formula & space group & case & measured & theory & remark & result \\
\hline
TlSe-type GaInTe$_2$ & - & Si-on-Ga substitution, on 1 of 8 sublattice sites & - & PBEsol & - & ΔE$_{sub}$ 1.01 eV \\
Y-Ni-Zn compound YNi$_2$Zn$_3$ & P6/mmm & - & - & r2SCAN & - & unit cell dimension a 5.088 Å; c lattice constant 4.024 Å \\
cesium tin mercury telluride (Cs$_2$SnHg$_2$Te$_4$) & C2/m & (010) surface plane, 9.4 Å slab & - & PBEsol & - & valence band maximum below the vacuum level 4.00 eV \\
Ta-Mn-Ru compound Ta$_3$MnRu$_2$ & P4/mmm & (110) surface plane, 6.4 Å slab & - & PBEsol & - & work function φ 4.71 eV \\
titanium silver telluride (Ti$_3$AgTe$_6$) & R$\bar{3}$ & - & - & PBEsol & without LO-TO splitting & highest Γ-point phonon frequency 259 1/cm \\
Ag-Cu compound Ag$_6$Cu & R$\bar{3}$m & - & - & PBEsol & - & ΔH$_f$ 0.04 eV atom⁻¹ \\
La-Pt-Zn compound LaPt$_4$Zn$_6$ & P$\bar{6}$m2 & neutral missing Pt atom (10-fold site), 33-atom supercell, referenced to the pure elements & - & optB88-vdW & doubtful: it includes the strain energy of another functional's geometry & formation enthalpy 1.89 eV \\
Co6Hf2ZrSi6 & C2/m & Fe substituting for Co (site 2 of 2), 1 in 12 & - & r2SCAN & - & unit cell dimension a 14.19 Å; lattice parameter b 5.257 Å; c lattice constant 5.440 Å; mean distance between the dopant and its 4 nearest neighbours 2.210 Å; change in average atomic volume 0.188 % \\
hafnium titanium vanadium nitride (Hf$_2$TiVN$_4$) & R$\bar{3}$m & - & - & SevenNet-l3i5 (machine-learned potential) & without LO-TO splitting & highest Γ-point phonon frequency 591 1/cm \\
Mg-Ir-Cu compound Mg$_4$IrCu & I422 & Cd-on-Mg substitution, on 1 of 32 sublattice sites & - & HSE06 & doubtful: it includes the strain energy of another functional's geometry & ΔE$_{sub}$ 0.23 eV \\
Sc2VPt9 & P4/mmm & neutral Pt-on-Sc antisite, 24-atom cell & - & PBEsol & doubtful & net spin magnetisation per cell 0.319 μB; maximum local spin moment 0.517 μB \\
CsFeGaF6 & P312 & neutral O interstitial, 27-atom cell & - & r2SCAN & - & maximum host-atom displacement 2.594 Å \\
strontium nickel silicide (SrNiSi) & P2$_1$3 & (001) surface plane, 9.4 Å slab & - & r2SCAN & - & γ$_{surf}$ 1.21 J m⁻² \\
molybdenum manganese aluminum carbide (Mo$_3$MnAl$_2$C$_2$) & P3m1 & (11$\bar{2}$0) surface plane, 5.9 Å slab & - & r2SCAN & - & calculated energy band gap 0.00 eV \\
Ba-Mn-Ga compound BaMnGa$_3$ & P4/mmm & Al-on-Ga substitution, on 1 of 18 sublattice sites & - & r2SCAN & - & mean distance between the dopant and its 2 nearest neighbours 2.427 Å; change in average atomic volume 0.057 % \\
Sr2MgAu3Al4 & C222 & - & - & PBEsol & - & N(E) within ~0.4 eV of E$_F$ 0.497 states/eV per atom \\
calcium nickel silver germanide (CaNiAgGe) & P4/nmm & - & - & HSE06 & - & calculated energy band gap 0.00 eV \\
Ba2Pt3PdGe4 & P-4m2 & - & - & HSE06 & - & N(E) within ~0.4 eV of E$_F$ 0.438 states/eV per atom \\
barium strontium lead selenide (Ba$_2$SrPbSe$_4$) & P2/m & neutral Sr-on-Ba antisite (site 1 of 2), 32-atom supercell & - & r2SCAN & - & average nearest-neighbor outward relaxation at the defect site -0.099 Å; maximum host-atom displacement 0.162 Å \\
indium aluminum gallium selenide (In$_2$AlGaSe$_4$) & P1 & - & - & r2SCAN & - & polycrystalline transverse sound velocity 1.478 km/s; θ$_D$ from the mean sound velocity 161.1 K \\
MgYPd & Pnma & (001) surface, 4.3 Å film & - & r2SCAN & - & γ$_{surf}$ 1.01 J m⁻² \\
Ti$_2$CO & I4$_1$/amd & - & - & r2SCAN & - & unit cell dimension a 4.274 Å; c lattice constant 8.726 Å; ρ 5.156 g cm⁻³; average nearest-neighbor distance 2.078 Å; minimum atomic pair distance r$_{min}$ 2.056 Å \\
sodium aluminum silicide (NaAlSi) & P4/nmm & (100) surface plane, 8.2 Å slab & - & PBEsol & - & valence band maximum below the vacuum level 3.33 eV \\
ScRa$_2$SbO$_6$ & Fm$\bar{3}$m & Mg-on-Sc substitution, on 1 of 4 sublattice sites & - & LDA & - & ΔE$_{sub}$ 4.67 eV \\
Sn2S3 & P21/m & - & Sn2S3 (Pnma): formation enthalpy = -63 kcal/mol (298 K) & BEEF-vdW & - & ΔH$_f$ -0.42 eV atom⁻¹ \\
Ti2Nb2CN3 & P4/mmm & - & - & r2SCAN & - & ΔH$_f$ -1.37 eV atom⁻¹ \\
niobium tin sulfide (NbSn$_2$S$_6$) & R$\bar{3}$ & - & - & rVV10 & - & lowest ω$_{opt}$(Γ) (< 0 if imaginary) -102.0 1/cm \\
lithium hafnium bromide (Li$_2$HfBr$_6$) & P$\bar{3}$1m & sheet, 2 layers thick & - & r²SCAN+rVV10 & - & valence band maximum below the vacuum level 7.63 eV \\
Ca-Mg-Al compound CaMgAl$_4$ & F$\bar{4}$3m & - & - & OFR2 & - & N(E) within ~0.4 eV of E$_F$ 0.515 states/eV per atom \\
La-Sc-In compound LaSc$_2$In$_3$ & P4/mmm & Mn-on-Sc substitution, on 1 of 8 sublattice sites & - & PBEsol & - & ΔE$_{sub}$ 1.61 eV \\
Y$_2$NBi (100) & P4/nmm & 4.5 Å slab & - & r2SCAN & - & γ$_{surf}$ 0.96 J m⁻² \\
CeSbTe (100) & P4/nmm & 8.6 Å slab & - & r2SCAN & doubtful: the cell isn't fully relaxed & N(E) within ~0.2 eV of E$_F$ 0.997 states/eV per atom; spin polarisation in the vicinity of the Fermi level 95.82 %; maximum local spin moment 0.997 μB \\